compound	method	remark	result
Fdd2 TiP2S6(110) on P63mc CdSe(10-10)	r2SCAN+rVV10	-	work of separation 0.214 J/m²; shortest distance across 2.56 Å; interface dipole 0.431 eV
Fm-3m ScSe(100) on Im-3m W(100), fit 3	r2SCAN+rVV10	-	work of separation 2.69 J/m²; shortest distance across 2.56 Å; contact potential -1.57 eV
LiZnN(110) [F-43m] on an InP(110) [F-43m] substrate	r2SCAN+rVV10	-	work of separation 0.971 J/m²; shortest distance across 1.75 Å; interface dipole -1.47 eV
Sr3P2O8(0001) [R-3m] on a GaN(10-10) [P6_3mc] substrate	r2SCAN+rVV10	-	work of separation 0.829 J/m²; shortest distance across 2.09 Å; interface dipole -2.82 eV
Bi2Te3(0001) [R-3m] on an AlGaN2(100) [Pmc2_1] [wurtzite (11-20)] substrate	r2SCAN+rVV10	-	work of separation 0.448 J/m²; shortest distance across 2.88 Å; interface dipole -0.499 eV
NbAs(101) [I4_1md] on a Ti2AlC(0001) [P6_3/mmc] substrate	r2SCAN+rVV10	-	work of separation 4.11 J/m²; shortest distance across 2.31 Å; contact potential 0.541 eV
GeTe(100) [Fm-3m] on a SnO(001) [P4/nmm] substrate	r2SCAN+rVV10	-	work of separation 0.294 J/m²; shortest distance across 3.59 Å; interface dipole 0.120 eV
NiSi2(111) [Fm-3m] on a CoSn2(100) [I4/mcm] substrate, lattice match 2	r2SCAN+rVV10	-	work of separation 1.65 J/m²; shortest distance across 2.26 Å; contact potential -0.0272 eV
Pt2Si3(0001) [P6_3/mmc] on a Cr2AlC(0001) [P6_3/mmc] substrate	r2SCAN+rVV10	-	work of separation 4.39 J/m²; shortest distance across 2.24 Å; contact potential -0.568 eV
TiN(001)/Sr2TiO4(001) (K2NiF4 type)	r2SCAN+rVV10	this method failed a lab check: a work of adhesion's change between two substrates	work of separation 0.890 J/m²; work of adhesion (at most twice the metal's surface energy) 0.887 J/m²; contact angle 120 degrees
SrZn2P2(10-11) [P-3m1] on a GaAs(100) [F-43m] substrate, lattice match 3	r2SCAN+rVV10	-	work of separation 0.799 J/m²; shortest distance across 2.39 Å; interface dipole -1.05 eV
GeS(100) [Pnma] on a BeTe(110) [F-43m] substrate	r2SCAN+rVV10	-	work of separation 0.247 J/m²; shortest distance across 3.45 Å; interface dipole 0.160 eV
Li(110) [Im-3m] on a V3B2(100) [P4/mbm] substrate	r2SCAN+rVV10	-	work of separation 2.38 J/m²; shortest distance across 2.29 Å; contact potential -1.43 eV
P42/mnm TaO2(100) on P-6m2 TaN(11-20), fit 2	r2SCAN+rVV10	-	work of separation 2.64 J/m²; shortest distance across 2.08 Å; contact potential -0.485 eV
Na2S(111) [Fm-3m] on a CaI2(0001) [P-3m1] substrate	r2SCAN+rVV10	-	work of separation 0.202 J/m²; shortest distance across 3.70 Å; interface dipole -0.0923 eV
ScPt3(111) [Pm-3m] on a Ru(0001) [P6_3/mmc] substrate, lattice match 2	r2SCAN+rVV10	-	work of separation 4.34 J/m²; shortest distance across 2.55 Å; contact potential -0.199 eV
HfGe2(021) [Cmcm] on an Au(111) [Fm-3m] substrate	r2SCAN+rVV10	-	work of separation 2.02 J/m²; shortest distance across 2.47 Å; contact potential -0.472 eV
CuAl(10-1) [C2/m] on a SrO(100) [Fm-3m] substrate	r2SCAN+rVV10	this method failed a lab check: work of separation	work of separation 1.27 J/m²
W(100) [Pm-3n] on an Ag2BaSnS4(001) [I222] substrate	r2SCAN+rVV10	this method failed a lab check: work of separation	work of separation 2.53 J/m²
TiN(100) [Fm-3m] on a SrCN2(01-12) [R-3m] substrate	r2SCAN+rVV10	this method failed a lab check: work of separation	work of separation 0.598 J/m²
Fm-3m Ag(110) on P-4m2 AlGaAs2(100) [zincblende (110)], fit 4	r2SCAN+rVV10	this method failed a lab check: work of separation	work of separation 1.23 J/m²
TaTe4(100) [P4/mcc] on a SrZnO2(101) [Pnma] substrate	r2SCAN+rVV10	this method failed a lab check: work of separation	work of separation 0.505 J/m²
ScSb(100) [Fm-3m] on an AgIn5Se8(001) [P-42m] substrate	r2SCAN+rVV10	this method failed a lab check: work of separation	work of separation 0.821 J/m²
NdTe(100) [Fm-3m] on a Pt(100) [Fm-3m] substrate	r2SCAN+rVV10	-	work of separation 3.11 J/m²; shortest distance across 2.61 Å; contact potential -2.73 eV
P6222 NbGe2(10-10) on P42/mnm MgF2(110)	r2SCAN+rVV10	this method failed a lab check: work of separation	work of separation 0.924 J/m²
Li(110) [Im-3m] on a Nb2C(100) [Pnma] substrate	r2SCAN+rVV10	-	work of separation 2.24 J/m²; shortest distance across 2.10 Å; contact potential -0.290 eV
VRh3(100) [Pm-3m] on a Ni3Sn4(001) [C2/m] substrate	r2SCAN+rVV10	-	work of separation 3.70 J/m²; shortest distance across 2.30 Å; contact potential 0.544 eV
Mn3Ga(001) [I4/mmm] on a MoS2(0001) [P6_3/mmc] substrate	r2SCAN+rVV10	this method failed a lab check: work of separation	work of separation 1.20 J/m²
SrS2(112) [I4/mcm] on a MoSe2(0001) [P6_3/mmc] substrate	r2SCAN+rVV10	-	work of separation 0.429 J/m²; shortest distance across 2.94 Å; interface dipole -0.361 eV
Fm-3m Pt(110) on Pm-3m ScPd3(110), fit 3	r2SCAN+rVV10	-	work of separation 5.10 J/m²; shortest distance across 2.76 Å; contact potential 1.64 eV
TlBiTe2(0001) [R-3m] on an Al2O3(01-12) [R-3c] substrate, lattice match 3	r2SCAN+rVV10	-	work of separation 0.376 J/m²; shortest distance across 2.78 Å; interface dipole -0.608 eV
K(110)/Ta2C(01−11) (anti-CdI2 type)	r2SCAN+rVV10	-	work of separation 0.940 J/m²; work of adhesion (at most twice the metal's surface energy) 0.265 J/m²; contact angle 0 degrees; spacing 2.95 Å